First-principles data

Task: estimate the rev-vdW-DF2 result for the band of the Si-N stretch of NH2 bonded to Si (one mode per cell) at the reacting site after the step N-H* + SiMe2(NMe2)2 → N-SiMe(NMe2)2* + CH4 on β-Si3N4(0001) with 6.0 NH2 and 6.0 NH per nm² (1.5 nm² cell) (remark: not checked against measurements; the product may have lower forms).
Answer: IR intensity per cell from the dynamic dipole normal to the surface 9.8 km/mol

Task: estimate the DFT (PBEsol) result for the band of the O-H stretch of hydrogen-bonded OH bonded to two Hf (one mode per cell) at the reacting site before the step O-HfCl3* + H2O → O-HfCl2(OH)* + HCl (earlier: HfCl4 binds at O-H and loses Cl as HCl) on amorphous HfO2 with 6.7 OH per nm² (1.2 nm² cell) (remark: not checked against measurements; one small patch, and a learned potential made the glass).
Answer: IR intensity per cell from the dynamic dipole normal to the surface 300 km/mol

Q: What does r²SCAN+rVV10 give for the band of the Si-O stretch of O bonded to Hf and Si (mixed with the Hf-O stretch of O bonded to Hf and Si; one mode per cell) at the reacting site after the step O-HfBr3* + H2O → O-HfBr2(OH)* + HBr (earlier: HfBr4 binds at O-H and loses Br as HBr) on hydroxylated α-cristobalite SiO2(101) (single silanols, 4.9 OH/nm²) (in-plane cell area of 1.6 nm²) (remark: not checked against measurements; the product may have lower forms)?
A: The IR intensity per cell from the dynamic dipole normal to the surface is 510 km/mol.

Task: estimate the r²SCAN+rVV10 result for the band of the C-H stretch of CH3 bonded to C (one mode per cell) at the reacting site after the step Hf(NEtMe)4 → Hf(NEtMe)3* + NEtMe* on clean Ge(100)-p(2×2) with buckled dimers (in-plane cell area of 1.3 nm²) (remark: not checked against measurements; the product may have lower forms).
Answer: IR intensity per cell from the dynamic dipole normal to the surface 8.6 km/mol

Task: estimate the r²SCAN+rVV10 result for the band of the Si-O stretch of OH bonded to Si (one mode per cell) at the reacting site after the step O-H* + MoO2Cl2 → O-MoO2Cl* + HCl on silicon (100)-(2×1) surface with one OH group and one hydrogen atom per dimer and the groups lined up on one side of the row (in-plane cell area of 1.2 nm²) (remark: not checked against measurements; the product may have lower forms).
Answer: IR intensity per cell from the dynamic dipole normal to the surface 21 km/mol

Q: What does r²SCAN+rVV10 give for the band of the skeletal bend at N bonded to two C, Ru and Ta (mixed with the Ta-N stretch of N bonded to two C, Ru and Ta; rock of CH3 bonded to N; the higher in wavenumber of 2 such; 2 modes per cell) at the reacting site after the step Ta(NMe2)5 → Ta(NMe2)4* + NMe2* on Ru(0001) (clean) (in-plane cell area of 1.0 nm²) (remark: not checked against measurements; the product may have lower forms)?
A: The IR intensity per cell from the dynamic dipole normal to the surface is 0.4 km/mol.

Task: estimate the r²SCAN+rVV10 result for the band of the antisymmetric deformation of CH3 bonded to N (the higher in wavenumber of 2 such; 2 modes per cell) at the reacting site before the step NMe2* + H* → HNMe2 (earlier: HNMe2 dissociates at a bond to H) on Mo(110) (clean) (in-plane cell area of 1.1 nm²) (remark: not checked against measurements).
Answer: IR intensity per cell from the dynamic dipole normal to the surface 8.1 km/mol

Task: estimate the rev-vdW-DF2 result for the band of the Ga-O stretch of OH bonded to Ga and In (one mode per cell) at the reacting site after the step O-SiH2(NHtBu)* + H2O → O-SiH2(OH)* + tBuNH2 (earlier: SiH2(NHtBu)2 binds at O-H and loses NHtBu as tBuNH2) on amorphous InGaZnO4 slab bearing 6.9 OH per square nanometer of surface (in-plane cell area of 1.2 nm²) (remark: not checked against measurements; one small patch, and a learned potential made the glass; the product may have lower forms).
Answer: IR intensity per cell from the dynamic dipole normal to the surface 2.7 km/mol

Task: estimate the r²SCAN+rVV10 result for the band of the O-H stretch of OH bonded to two Zr (4 modes per cell) on ZrO2(001) (monoclinic, hydroxylated, 7.5 bridging OH/nm²) (in-plane cell area of 1.1 nm²) (remark: not checked against measurements).
Answer: IR intensity per cell from the dynamic dipole normal to the surface 41 km/mol

Task: estimate the r²SCAN+rVV10 result for the band of the antisymmetric deformation of CH3 bonded to O (2 modes per cell) at the reacting site before the step OMe* + H* → MeOH (earlier: MeOH dissociates at a bond to H) on Rh(111) (clean) (in-plane cell area of 1.0 nm²) (remark: not checked against measurements).
Answer: IR intensity per cell from the dynamic dipole normal to the surface 0.0 km/mol

Task: estimate the rev-vdW-DF2 result for the band of the symmetric Ir-Al stretch of Al bonded to two C and three Ir (one mode per cell) at the reacting site before the step Cl* + AlMe2* → AlMe2Cl (earlier: AlMe2Cl monomer dissociates at its bond to Cl) on Ir(111) (clean) (in-plane cell area of 1.0 nm²) (remark: not checked against measurements).
Answer: IR intensity per cell from the dynamic dipole normal to the surface 4.5 km/mol

Q: What does r²SCAN+rVV10 give for the band of the bend of OH bonded to three Al (the higher in wavenumber of 2 such; 4 modes per cell) at the reacting site before the step O-H* + HfCl4 → O-HfCl3* + HCl on α-Al2O3(1-102) (hydroxylated, terminal OH: 4.1 nm⁻², bridging OH: 4.1 nm⁻²) (in-plane cell area of 1.2 nm²) (remark: not checked against measurements)?
A: The IR intensity per cell from the dynamic dipole normal to the surface is 3.4 km/mol.